DFT results

Ti<sub>3</sub>WSb<sub>2</sub>O<sub>12</sub> (space group R-3c, rhombohedral) / HSE06 / E<sub>form</sub> -2.28 eV atom⁻¹
PtTlSb (space group F-43m, cubic) / r2SCAN+rVV10 / net spin moment 0.00 Bohr magnetons per atom
LaTh(100) (space group P4/mmm, tetragonal) / r2SCAN / surface energy per unit area 0.98 J/m^2
WAl<sub>12</sub> (space group Im-3, cubic) / PBEsol / incompressibility 97 GPa
MgTiV<sub>4</sub>O<sub>9</sub>(01-11) (space group P-3, trigonal) / r2SCAN / electron work function 3.61 eV
BaCaSi (space group Pnma, orthorhombic) / HSE06 / theoretical E<sub>g</sub> 0.64 eV
Al<sub>23</sub>VTe<sub>12</sub>S<sub>24</sub>(010) (space group P1, triclinic) / r2SCAN / surface energy per unit area 0.54 J/m^2
orthorhombic ZnSnN2 (space group Pna21) / r2SCAN / volume per atom 13.5 Å3/atom
OsSi<sub>4</sub>P<sub>4</sub> (space group P1, triclinic) / r2SCAN / shear modulus μ 100 GPa / modulus of elasticity in tension 242 GPa
NiSnO<sub>3</sub> (space group R-3, rhombohedral) / r2SCAN+U / highest magnetic moment on any atom 1.71 μ_B / saturation magnetic polarisation J<sub>s</sub> 0.00 T / E(lowest non-FM order) − E(FM) -2 meV per magnetic atom
Ta<sub>2</sub>NbSb<sub>5</sub>O<sub>16</sub> (space group P-1, triclinic) / r2SCAN / net spin moment 0.00 Bohr magnetons per atom
CoOsP (space group Pnma, orthorhombic) / r2SCAN / volume per atom 11.7 Å3/atom